Calculated properties

| formula | case | functional | remark | result |
|---|---|---|---|---|
| non-crystalline InGaZnO4 formed by cooling at 3 kelvin per picosecond | Zn atom (bonded to 4 O; 2.89 Å from the defect) at interstitial H (charge +1; as a hydroxyl; nearest metals Ga at 2.5 Å, Ga at 2.6 Å, In at 2.6 Å, In at 2.7 Å and In at 2.7 Å) | HSE06 on r2SCAN geometries | such values missed their lab check; a learned potential made the glass; the sign means little, as η is near 1 | ⁶⁷Zn quadrupolar coupling constant C_Q -28.9 MHz |
| non-crystalline In-Zn oxide of metal composition In:Zn = 1:1 | Zn atom (bonded to 4 O; 3.19 Å from the defect) at an O vacancy holding one H (charge +1; as H on metal; the missing O was bonded to 1 In and 3 Zn; nearest metals Zn at 1.7 Å, In at 2.2 Å, Zn at 2.4 Å, Zn at 2.5 Å and In at 3.3 Å) | HSE06 on r2SCAN geometries | such values missed their lab check; a learned potential made the glass | ⁶⁷Zn quadrupolar coupling constant C_Q -15.8 MHz |
| amorphous oxide with a metal composition of In:Ga:Zn = 2:1:2 | Zn atom (neighbours O at 1.97, 1.97, 1.98 and 2.16 Å; nearest metal Ga at 2.69 Å; 2.2 Å from the defect) at an O vacancy (charge +2; the missing O was bonded to 1 Ga and 3 Zn; nearest metals Ga at 1.8 Å, Zn at 2.0 Å, Zn at 2.2 Å, Zn at 2.7 Å and In at 3.6 Å) | r²SCAN | such values missed their lab check; a learned potential made the glass | ⁶⁷Zn quadrupolar coupling constant C_Q 25.8 MHz; ηQ 0.40 |
| amorphous oxide with a metal composition of In:Ga:Zn = 1:3:6 | Zn atom (bonded to 4 O; 3.59 Å from the defect) at an O vacancy (charge 0; the missing O was bonded to 1 In, 2 Ga and 1 Zn; nearest metals Ga at 1.6 Å, Ga at 1.7 Å, Zn at 1.8 Å, In at 2.8 Å and Ga at 3.2 Å) | r²SCAN | such values missed their lab check; a learned potential made the glass | ⁶⁷Zn quadrupolar coupling constant C_Q 49.3 MHz; ηQ 0.30 |
| non-crystalline In-Zn oxide of metal composition In:Zn = 1:5 | Zn atom (bonded to 4 O; 3.02 Å from the defect) at an O vacancy (charge 0; the missing O was bonded to 4 Zn; nearest metals Zn at 1.7 Å, Zn at 1.9 Å, Zn at 2.1 Å, Zn at 2.8 Å and Zn at 2.9 Å) | r²SCAN | such values missed their lab check; a learned potential made the glass; it may ionize in a larger cell | ⁶⁷Zn quadrupolar coupling constant C_Q 12.2 MHz; ηQ 0.71 |
| non-crystalline In-Zn oxide of metal composition In:Zn = 1:3 | Zn atom (bonded to 4 O; 3.16 Å from the defect) at an O vacancy holding one H (charge +1; as H on metal; the missing O was bonded to 1 In and 3 Zn; nearest metals Zn at 1.9 Å, In at 2.1 Å, Zn at 2.3 Å, Zn at 2.8 Å and Zn at 3.2 Å) | r²SCAN | such values missed their lab check; a learned potential made the glass; the sign means little, as η is near 1 | ⁶⁷Zn quadrupolar coupling constant C_Q 22.0 MHz; ηQ 0.93 |
| amorphous Ga-Zn oxide (Ga:Zn = 1:1) | Zn atom (bonded to 4 O; 2.92 Å from the defect) at an O vacancy holding two H (charge 0; as two H on metals; the missing O was bonded to 2 Ga and 1 Zn; nearest metals Ga at 1.8 Å, Zn at 1.9 Å, Ga at 2.2 Å, Zn at 3.2 Å and Ga at 3.2 Å) | LAK on r2SCAN geometries | such values missed their lab check; a learned potential made the glass | ⁶⁷Zn quadrupolar coupling constant C_Q -28.0 MHz |
| amorphous oxide with a metal composition of In:Ga:Zn = 4:2:3 | Zn atom (bonded to 4 O; to 5 O without the defect; 3.98 Å from the defect) at an O vacancy (charge +2; the missing O was bonded to 1 In, 1 Ga and 1 Zn; nearest metals Zn at 2.0 Å, Ga at 2.5 Å, In at 2.5 Å, Zn at 3.2 Å and Ga at 3.6 Å) | LAK on r2SCAN geometries | such values missed their lab check; a learned potential made the glass | ⁶⁷Zn quadrupolar coupling constant C_Q 31.7 MHz |
| non-crystalline Ga-Zn oxide of metal composition Ga:Zn = 1:2 | Zn atom (bonded to 4 O; 2.82 Å from the defect) at interstitial H (charge -1; as a hydroxyl; nearest metals Zn at 2.5 Å, Zn at 2.7 Å, Zn at 2.8 Å, Ga at 2.9 Å and Ga at 3.0 Å) | r²SCAN | such values missed their lab check; a learned potential made the glass; it may ionize in a larger cell; metals trap two of the electrons, and in HSE06 such forms are almost never as stable as charge +1 | ⁶⁷Zn quadrupolar coupling constant C_Q -25.9 MHz; ηQ 0.57 |
| amorphous oxide with a metal composition of In:Ga:Zn = 5:1:3 | Zn atom (bonded to 4 O; 3.59 Å from the defect) at an O vacancy (charge 0; the missing O was bonded to 2 In, 1 Ga and 1 Zn; nearest metals In at 1.6 Å, In at 2.0 Å, Zn at 2.5 Å, Ga at 2.8 Å and Zn at 3.6 Å) | r²SCAN | such values missed their lab check; a learned potential made the glass | ⁶⁷Zn quadrupolar coupling constant C_Q 13.9 MHz; ηQ 0.74 |
| non-crystalline In-Zn oxide of metal composition In:Zn = 1:2 | Zn atom (bonded to 4 O; 3.78 Å from the defect) at interstitial H (charge -1; as H on metal; nearest metals Zn at 1.7 Å, Zn at 1.8 Å, In at 2.1 Å, Zn at 3.1 Å and Zn at 3.7 Å) | HSE06 on r2SCAN geometries | such values missed their lab check; a learned potential made the glass; usually not the lowest form at this charge | ⁶⁷Zn quadrupolar coupling constant C_Q -13.5 MHz |
| amorphous oxide with a metal composition of In:Ga:Zn = 2:1:1 | Zn atom (bonded to 4 O at 1.94 to 2.00 Å), defect-free, quenched sample 1 | HSE06 on r2SCAN geometries | such values missed their lab check; a learned potential made the glass | ⁶⁷Zn quadrupolar coupling constant C_Q 17.5 MHz |
| amorphous oxide with a metal composition of In:Ga:Zn = 1:1:2 | Zn atom (bonded to 4 O; 2.85 Å from the defect) at interstitial H (charge +1; as a hydroxyl; nearest metals Ga at 2.3 Å, Zn at 2.4 Å, Ga at 2.7 Å, Zn at 2.9 Å and Ga at 3.6 Å) | LAK on r2SCAN geometries | such values missed their lab check; a learned potential made the glass | ⁶⁷Zn quadrupolar coupling constant C_Q 24.3 MHz |
| amorphous oxide with a metal composition of In:Ga:Zn = 2:2:1 | Zn atom (bonded to 4 O; 3.82 Å from the defect) at interstitial H (charge -1; as H on metal; nearest metals Zn at 1.9 Å, In at 1.9 Å, In at 2.1 Å, In at 3.2 Å and In at 3.3 Å) | r²SCAN | such values missed their lab check; a learned potential made the glass; usually not the lowest form at this charge | ⁶⁷Zn quadrupolar coupling constant C_Q -6.1 MHz; ηQ 0.53 |
| non-crystalline Ga-Zn oxide of metal composition Ga:Zn = 1:5 | Zn atom (bonded to 3 O; 3.43 Å from the defect) at interstitial H (charge -1; as H on metal; nearest metals Zn at 1.7 Å, Zn at 1.8 Å, Zn at 2.6 Å, Zn at 3.3 Å and Zn at 3.3 Å) | LAK on r2SCAN geometries | such values missed their lab check; a learned potential made the glass; usually not the lowest form at this charge | ⁶⁷Zn quadrupolar coupling constant C_Q 59.7 MHz |
| amorphous oxide with a metal composition of In:Ga:Zn = 3:1:2 | Zn atom (bonded to 4 O; 3.46 Å from the defect) at an O vacancy holding one H (charge +1; as H on metal; the missing O was bonded to 2 In and 2 Zn; nearest metals Zn at 1.9 Å, In at 2.1 Å, In at 2.9 Å, Zn at 3.1 Å and Ga at 3.1 Å) | r²SCAN | such values missed their lab check; a learned potential made the glass | ⁶⁷Zn quadrupolar coupling constant C_Q -10.6 MHz; ηQ 0.54 |